## orthorhombic Y5Ni10Al2 in Imm2, (1 5 0) surface plane, treated as non-magnetic
r2SCAN results
γ_surf: 1.53 J m⁻²

## tetragonal Pd6Se in P4/mmm
PBEsol results
compression modulus: 174 GPa

## rhombohedral AlSi2P in R3m
HSE06 results
computed direct band gap: 2.28 eV

## tetragonal Zr4N5 in I4/m, (3 1 0) surface plane
r2SCAN results
γ_surf: 1.21 J m⁻²